TaNbC2 (P4/mmm); DFT (r2SCAN); TaC–NbC mixing energy (Fm-3m endmembers as reference) -2.756 meV atom⁻¹